First-principles data

HSE06 gives a rock-salt ScN(001) slab (Fm-3m, No. 225) (13.5 Å film) an ionization energy of 4.11 eV.